Relaxed structures from a DFT study of Ge on As's site at the As core of the Lomer edge dislocation in GaAs (F-43m)

They can include metastable forms and reference structures, such as a clean host or a free molecule. Learned potentials proposed many of the starting structures, and made any amorphous part.

The defect in the dipole's cell (As279Ga280Ge, charge -1), relaxed in r2SCAN:
560
Lattice="19.9079 -20.1493 -2.0116 19.9108 20.1493 1.9971 0 0 16.0337" pbc="T T T"
Ga 20.368 -6.508 -0.054
Ga 19.949 -18 -0.007
As 22.042 -16.564 -0.009
As 18.073 -16.509 -0.008
Ga 24.422 -12.284 -0.003
Ga 20.439 -12.234 -0.006
Ga 16.547 -12.147 0.002
Ga 12.634 -11.977 -0.005
As 26.507 -10.884 -0.012
As 18.518 -10.76 -0.013
As 22.462 -10.814 -0.018
As 10.616 -10.673 -0.004
As 14.639 -10.68 -0.007
Ga 8.635 -6.674 -0.003
Ga 12.603 -6.672 -0.007
Ga 16.511 -6.563 -0.019
Ga 24.366 -6.47 -0.021
Ga 28.465 -6.376 -0.012
Ga 32.581 -6.376 -0.012
As 10.617 -5.362 -0.004
As 6.728 -5.224 -0.003
As 14.509 -5.225 -0.006
As 18.364 -5.032 0.002
As 22.31 -5.027 0.004
As 26.353 -4.977 -0.01
As 34.695 -4.974 -0.012
As 30.525 -4.853 -0.011
Ga 9.4 -1.238 -0.004
Ga 11.834 -1.239 -0.004
Ga 5.553 -0.822 -0.001
Ga 15.677 -0.824 -0.008
Ga 19.693 -0.752 -0.01
Ga 1.541 -0.741 -0.001
Ga 23.729 -0.704 -0.01
Ga 37.325 -0.696 -0.014
Ga 27.819 -0.622 -0.011
Ga 33.236 -0.619 -0.012
As 19.555 -19.404 1.997
Ga 18.293 -15.093 1.998
Ga 22.254 -15.14 1.997
As 20.327 -13.671 1.994
As 24.347 -13.744 1.998
As 16.47 -13.527 2.004
Ga 18.542 -9.362 1.987
Ga 22.44 -9.37 1.985
Ga 26.489 -9.393 1.991
Ga 30.519 -9.4 1.992
Ga 10.621 -9.329 1.999
Ga 14.636 -9.33 1.994
As 8.609 -8.017 2.001
As 12.629 -8.016 1.998
As 16.586 -7.932 1.992
As 20.471 -7.887 1.996
As 24.456 -7.93 1.989
As 28.507 -7.876 1.992
Ga 10.617 -4.029 2
Ga 6.847 -3.863 2.001
Ga 14.39 -3.863 1.996
Ga 18.155 -3.626 1.991
Ga 22.137 -3.597 1.992
Ga 26.219 -3.521 1.992
Ga 34.831 -3.518 1.992
Ga 30.525 -3.359 1.993
As 8.792 -2.512 2
As 12.441 -2.513 2.001
As 5.121 -2.215 2.003
As 16.108 -2.207 2.001
As 20.048 -2.15 1.998
As 24.062 -2.113 2
As 36.993 -2.117 1.99
As 28.224 -2.024 1.994
As 32.83 -2.022 1.992
Ga 8.18 1.91 2.002
Ga 13.046 1.91 1.998
Ga 4.051 2.1 2.003
Ga 17.179 2.095 1.996
Ga 21.192 2.142 1.995
Ga 25.13 2.204 1.995
Ga 35.926 2.209 1.99
Ga 28.792 2.682 1.993
Ga 32.259 2.68 1.992
As 10.613 3.108 2
As 6.239 3.467 2.002
As 14.991 3.467 1.998
As 19.097 3.583 1.997
As 23.068 3.636 1.996
As 26.769 3.933 1.994
As 34.28 3.931 1.992
As 30.526 4.277 1.993
Ga 8.592 7.722 2.001
Ga 12.63 7.719 1.999
Ga 16.709 7.865 1.998
Ga 20.702 7.899 1.996
Ga 24.597 8.008 1.995
Ga 28.513 8.172 1.994
As 10.615 9.244 1.999
As 14.629 9.265 1.999
As 18.688 9.336 1.998
As 22.61 9.395 1.995
As 26.504 9.47 1.995
Ga 24.646 13.586 1.995
Ga 16.765 13.681 1.999
Ga 20.775 13.674 1.997
As 18.825 15.122 1.998
As 22.787 15.111 1.996
Ga 19.949 -18.003 4.002
As 22.042 -16.567 4
As 18.073 -16.513 4.001
Ga 24.425 -12.285 3.999
Ga 20.438 -12.249 4
Ga 16.548 -12.142 4.002
Ga 12.636 -11.977 4.003
As 26.506 -10.884 3.997
As 18.531 -10.753 3.998
As 22.451 -10.813 3.996
As 10.618 -10.672 4.004
As 14.641 -10.676 4.001
Ga 8.636 -6.675 4.005
Ga 12.604 -6.674 4.002
Ga 16.504 -6.567 3.997
Ga 20.368 -6.488 3.999
Ga 24.371 -6.474 3.994
Ga 28.463 -6.379 3.996
Ga 32.58 -6.377 3.996
As 10.618 -5.362 4.004
As 6.729 -5.225 4.005
As 14.509 -5.224 4.002
As 18.359 -5.037 3.999
As 22.315 -5.028 3.999
As 26.353 -4.977 3.997
As 34.693 -4.975 3.996
As 30.523 -4.855 3.996
Ga 9.4 -1.238 4.005
Ga 11.834 -1.239 4.005
Ga 5.554 -0.822 4.007
Ga 15.675 -0.821 4.003
Ga 1.541 -0.741 4.008
Ga 19.693 -0.747 3.999
Ga 23.731 -0.697 4.001
Ga 37.325 -0.697 3.995
Ga 27.819 -0.622 3.998
Ga 33.235 -0.619 3.996
As 7.75 0.528 4.006
As 13.478 0.533 4.004
As 3.677 0.694 4.008
As 17.554 0.695 4.002
As 21.586 0.745 4.001
As 25.625 0.82 4.002
As 35.43 0.819 3.994
As 29.281 1.344 3.998
As 31.768 1.343 3.997
Ga 10.611 4.635 4.004
Ga 6.4 4.907 4.008
Ga 14.828 4.909 4.002
Ga 18.883 5.006 4.001
Ga 22.851 5.052 4
Ga 26.681 5.308 3.998
Ga 34.37 5.301 4
Ga 30.527 5.578 3.998
As 8.579 6.214 4.005
As 12.649 6.214 4.003
As 16.793 6.411 4.002
As 20.813 6.476 4.001
As 24.665 6.631 3.999
As 28.517 6.838 3.998
As 32.536 6.836 3.997
Ga 14.64 10.756 4.003
Ga 18.687 10.782 4.002
Ga 22.613 10.789 4
Ga 26.518 10.817 3.999
As 16.678 12.22 4.003
As 20.671 12.249 4.001
As 24.565 12.216 3.999
As 12.628 12.274 4.003
Ga 22.983 16.525 4.001
Ga 19.013 16.555 4.002
As 21.094 18.001 4.001
As 19.555 -19.406 6.005
Ga 18.291 -15.095 6.005
Ga 22.254 -15.142 6.004
As 20.327 -13.673 6.005
As 24.344 -13.739 6.003
As 16.475 -13.519 6.007
Ga 18.533 -9.364 6.006
Ga 22.45 -9.372 6.003
Ga 26.492 -9.395 6.002
Ga 30.519 -9.401 6.001
Ga 10.621 -9.33 6.008
Ga 14.633 -9.332 6.007
As 8.609 -8.017 6.01
As 12.629 -8.015 6.008
As 16.582 -7.932 6.006
As 20.471 -7.901 6.005
As 24.46 -7.93 6.003
As 28.507 -7.876 6.002
Ga 10.618 -4.03 6.008
Ga 6.847 -3.864 6.009
Ga 14.391 -3.865 6.007
Ga 18.162 -3.632 6.005
Ga 22.131 -3.602 6.004
Ga 26.218 -3.523 6.002
Ga 34.831 -3.519 6
Ga 30.524 -3.361 6.001
As 8.793 -2.513 6.008
As 12.443 -2.514 6.009
As 5.122 -2.216 6.011
As 16.112 -2.212 6.006
As 20.049 -2.15 6.005
As 24.058 -2.118 6.004
As 36.992 -2.118 5.998
As 28.222 -2.025 6.002
As 32.828 -2.023 6
Ga 8.181 1.908 6.011
Ga 13.044 1.912 6.007
Ga 4.052 2.098 6.012
Ga 17.179 2.097 6.005
Ga 21.192 2.145 6.004
Ga 25.131 2.209 6.004
Ga 35.925 2.206 5.999
Ga 28.791 2.683 6.002
Ga 32.257 2.678 6.002
As 10.612 3.108 6.009
As 6.24 3.464 6.011
As 14.99 3.467 6.007
As 19.097 3.584 6.006
As 23.068 3.638 6.005
As 26.77 3.937 6.003
As 34.278 3.928 6.003
As 30.526 4.277 6.002
Ga 8.593 7.72 6.009
Ga 12.629 7.719 6.008
Ga 16.708 7.865 6.006
Ga 20.703 7.899 6.005
Ga 24.598 8.008 6.003
Ga 28.514 8.172 6.002
As 10.613 9.243 6.008
As 14.628 9.265 6.007
As 18.688 9.336 6.006
As 22.61 9.395 6.004
As 26.505 9.471 6.003
Ga 24.646 13.585 6.003
Ga 16.764 13.681 6.007
Ga 20.775 13.673 6.005
As 18.824 15.122 6.006
As 22.787 15.111 6.005
Ga 19.949 -18.003 8.009
As 22.042 -16.567 8.008
As 18.072 -16.513 8.009
Ga 24.425 -12.285 8.008
Ga 20.438 -12.249 8.01
Ga 16.548 -12.142 8.012
Ga 12.636 -11.977 8.013
As 26.506 -10.884 8.008
As 18.531 -10.753 8.013
As 22.451 -10.813 8.01
As 10.618 -10.672 8.013
As 14.641 -10.676 8.013
Ga 8.637 -6.675 8.014
Ga 12.604 -6.673 8.013
Ga 16.504 -6.567 8.016
Ga 20.368 -6.487 8.011
Ga 24.371 -6.474 8.011
Ga 28.463 -6.379 8.007
Ga 32.58 -6.377 8.005
As 10.618 -5.362 8.013
As 6.729 -5.225 8.014
As 14.509 -5.224 8.013
As 18.358 -5.037 8.011
As 22.316 -5.028 8.009
As 26.353 -4.977 8.007
As 34.693 -4.975 8.004
As 30.523 -4.855 8.006
Ga 9.401 -1.24 8.012
Ga 11.835 -1.24 8.013
Ga 5.554 -0.824 8.015
Ga 15.675 -0.821 8.009
Ga 1.541 -0.743 8.016
Ga 19.692 -0.747 8.01
Ga 23.73 -0.697 8.006
Ga 37.325 -0.698 8.003
Ga 27.818 -0.623 8.006
Ga 33.234 -0.621 8.004
As 7.751 0.526 8.014
As 13.478 0.532 8.01
As 3.678 0.692 8.016
As 17.554 0.695 8.008
As 21.585 0.744 8.008
As 25.624 0.82 8.006
As 35.43 0.816 8.003
As 29.278 1.343 8.006
As 31.765 1.34 8.005
Ga 10.611 4.634 8.013
Ga 6.398 4.909 8.014
Ga 14.828 4.909 8.011
Ga 18.883 5.007 8.01
Ga 22.851 5.053 8.009
Ga 26.681 5.308 8.008
Ga 34.373 5.305 8.005
Ga 30.528 5.578 8.006
As 8.578 6.214 8.014
As 12.649 6.214 8.012
As 16.793 6.411 8.011
As 20.813 6.476 8.01
As 24.665 6.631 8.008
As 28.518 6.838 8.007
As 32.537 6.838 8.005
Ga 14.639 10.756 8.012
Ga 18.687 10.782 8.011
Ga 22.613 10.789 8.008
Ga 26.518 10.817 8.008
As 16.677 12.22 8.011
As 20.671 12.249 8.009
As 24.565 12.216 8.007
As 12.628 12.274 8.012
Ga 22.983 16.524 8.009
Ga 19.013 16.554 8.01
As 21.094 18 8.009
As 19.555 -19.404 10.014
Ga 18.293 -15.093 10.012
Ga 22.254 -15.14 10.012
As 20.327 -13.672 10.015
As 24.347 -13.744 10.009
As 16.47 -13.526 10.011
Ga 18.542 -9.362 10.025
Ga 22.44 -9.37 10.021
Ga 26.489 -9.393 10.014
Ga 30.519 -9.4 10.01
Ga 10.621 -9.329 10.018
Ga 14.636 -9.33 10.019
As 8.609 -8.017 10.018
As 12.629 -8.016 10.017
As 16.585 -7.932 10.021
As 20.471 -7.888 10.013
As 24.456 -7.93 10.016
As 28.507 -7.876 10.011
Ga 10.617 -4.029 10.017
Ga 6.847 -3.864 10.018
Ga 14.391 -3.864 10.019
Ga 18.154 -3.626 10.019
Ga 22.137 -3.597 10.016
Ga 26.219 -3.521 10.012
Ga 34.831 -3.519 10.009
Ga 30.525 -3.36 10.01
As 8.792 -2.512 10.017
As 12.441 -2.514 10.017
As 5.122 -2.215 10.02
As 16.108 -2.207 10.011
As 20.048 -2.15 10.012
As 24.062 -2.113 10.007
As 36.993 -2.118 10.008
As 28.224 -2.024 10.01
As 32.829 -2.023 10.009
Ga 8.181 1.908 10.018
Ga 13.046 1.909 10.015
Ga 4.052 2.097 10.02
Ga 17.179 2.095 10.014
Ga 21.192 2.142 10.014
Ga 25.13 2.204 10.013
Ga 35.924 2.206 10.006
Ga 28.791 2.682 10.01
Ga 32.257 2.678 10.007
As 10.613 3.107 10.017
As 6.24 3.464 10.017
As 14.991 3.466 10.015
As 19.097 3.583 10.014
As 23.067 3.636 10.013
As 26.769 3.934 10.011
As 34.278 3.928 10.006
As 30.525 4.277 10.009
Ga 8.593 7.72 10.018
Ga 12.629 7.719 10.017
Ga 16.708 7.865 10.015
Ga 20.702 7.899 10.014
Ga 24.598 8.008 10.012
Ga 28.515 8.173 10.011
As 10.613 9.243 10.017
As 14.628 9.265 10.016
As 18.688 9.336 10.015
As 22.61 9.395 10.012
As 26.505 9.471 10.012
Ga 24.646 13.585 10.012
Ga 16.764 13.681 10.016
Ga 20.775 13.674 10.014
As 18.824 15.122 10.014
As 22.787 15.111 10.013
Ga 19.949 -18 12.018
As 22.042 -16.564 12.017
As 18.073 -16.509 12.018
Ga 24.422 -12.284 12.01
Ga 20.439 -12.234 12.016
Ga 16.547 -12.146 12.012
Ga 12.634 -11.977 12.02
As 26.508 -10.884 12.017
As 18.518 -10.759 12.025
As 22.462 -10.813 12.025
As 10.616 -10.674 12.021
As 14.639 -10.68 12.021
Ga 8.635 -6.674 12.022
Ga 12.603 -6.672 12.022
Ga 16.511 -6.563 12.031
Ga 24.366 -6.469 12.026
Ga 28.465 -6.376 12.016
Ga 32.581 -6.376 12.014
As 10.617 -5.362 12.021
As 6.728 -5.224 12.022
As 14.509 -5.225 12.021
As 18.365 -5.032 12.008
As 22.309 -5.027 12.004
As 26.353 -4.977 12.014
As 34.695 -4.975 12.013
As 30.525 -4.853 12.014
Ga 9.4 -1.238 12.021
Ga 11.834 -1.239 12.021
Ga 5.554 -0.822 12.024
Ga 15.677 -0.824 12.02
Ga 19.693 -0.752 12.02
Ga 1.541 -0.741 12.025
Ga 23.729 -0.703 12.017
Ga 37.325 -0.697 12.012
Ga 27.819 -0.623 12.015
Ga 33.235 -0.619 12.013
As 7.75 0.528 12.023
As 13.479 0.531 12.02
As 3.677 0.694 12.025
As 17.555 0.693 12.018
As 21.586 0.742 12.017
As 25.623 0.816 12.017
As 35.43 0.819 12.012
As 29.28 1.343 12.014
As 31.768 1.343 12.013
Ga 10.611 4.634 12.021
Ga 6.4 4.908 12.021
Ga 14.828 4.908 12.02
Ga 18.883 5.005 12.018
Ga 22.851 5.051 12.017
Ga 26.68 5.306 12.015
Ga 34.37 5.301 12.009
Ga 30.527 5.577 12.014
As 8.579 6.214 12.022
As 12.649 6.213 12.021
As 16.794 6.411 12.019
As 20.813 6.475 12.018
As 24.664 6.63 12.016
As 28.517 6.837 12.015
As 32.536 6.836 12.013
Ga 14.64 10.756 12.02
Ga 18.687 10.782 12.019
Ga 22.612 10.789 12.017
Ga 26.518 10.817 12.016
As 16.678 12.22 12.02
As 20.671 12.249 12.018
As 24.565 12.216 12.016
As 12.628 12.274 12.021
Ga 22.983 16.524 12.018
Ga 19.013 16.554 12.019
As 21.095 18.001 12.018
Ga 20.368 -6.509 12.062
As 19.555 -19.403 14.022
Ga 18.294 -15.087 14.022
Ga 22.253 -15.134 14.021
As 20.328 -13.665 14.021
As 24.345 -13.736 14.02
As 16.474 -13.518 14.024
Ga 26.499 -9.384 14.019
Ga 30.526 -9.399 14.018
Ga 10.613 -9.33 14.025
Ga 14.625 -9.326 14.024
Ga 18.57 -9.339 14.023
Ga 22.408 -9.331 14.02
As 8.603 -8.016 14.026
As 12.618 -8.016 14.024
As 16.577 -7.947 14.023
Ge 20.467 -7.9 14.022
As 24.469 -7.941 14.019
As 28.519 -7.874 14.019
Ga 10.617 -4.029 14.025
Ga 6.847 -3.863 14.026
Ga 14.391 -3.863 14.024
Ga 18.161 -3.639 14.021
Ga 22.134 -3.616 14.02
Ga 26.218 -3.522 14.019
Ga 34.832 -3.518 14.017
Ga 30.525 -3.359 14.018
As 8.792 -2.512 14.025
As 12.442 -2.513 14.026
As 5.121 -2.215 14.028
As 16.114 -2.212 14.023
As 20.05 -2.156 14.022
As 24.056 -2.122 14.02
As 36.993 -2.116 14.016
As 28.223 -2.025 14.019
As 32.83 -2.022 14.017
Ga 8.18 1.91 14.027
Ga 13.045 1.91 14.024
Ga 4.051 2.1 14.029
Ga 17.179 2.094 14.022
Ga 21.192 2.141 14.021
Ga 25.13 2.204 14.021
Ga 35.926 2.209 14.015
Ga 28.792 2.682 14.019
Ga 32.259 2.68 14.018
As 10.612 3.108 14.025
As 6.239 3.467 14.027
As 14.991 3.466 14.024
As 19.097 3.582 14.022
As 23.067 3.635 14.021
As 26.769 3.933 14.019
As 34.28 3.932 14.017
As 30.526 4.277 14.018
Ga 8.593 7.722 14.025
Ga 12.63 7.719 14.025
Ga 16.709 7.865 14.023
Ga 20.702 7.898 14.022
Ga 24.597 8.007 14.02
Ga 28.513 8.171 14.019
As 10.615 9.244 14.026
As 14.63 9.265 14.024
As 18.688 9.336 14.023
As 22.61 9.395 14.021
As 26.504 9.47 14.02
Ga 24.646 13.586 14.02
Ga 16.765 13.681 14.024
Ga 20.775 13.674 14.022
As 18.825 15.122 14.023
As 22.787 15.111 14.022
As 7.75 0.528 16.031
As 13.479 0.531 16.028
As 3.677 0.694 16.033
As 17.555 0.693 16.026
As 21.586 0.742 16.026
As 25.623 0.816 16.025
As 35.431 0.82 16.02
As 29.281 1.343 16.023
As 31.768 1.343 16.022
Ga 10.61 4.635 16.029
Ga 6.396 4.913 16.031
Ga 14.828 4.909 16.028
Ga 18.883 5.006 16.026
Ga 22.851 5.051 16.025
Ga 26.681 5.306 16.024
Ga 34.375 5.306 16.021
Ga 30.528 5.578 16.022
As 8.578 6.215 16.03
As 12.649 6.214 16.029
As 16.793 6.411 16.028
As 20.813 6.475 16.026
As 24.665 6.63 16.024
As 28.517 6.837 16.023
As 32.536 6.837 16.022
Ga 14.643 10.756 16.028
Ga 18.688 10.782 16.027
Ga 22.612 10.789 16.025
Ga 26.514 10.816 16.024
As 16.68 12.22 16.028
As 20.671 12.249 16.026
As 24.563 12.216 16.024
As 12.634 12.275 16.029
Ga 22.983 16.525 16.026
Ga 19.013 16.555 16.027
As 21.094 18.001 16.026
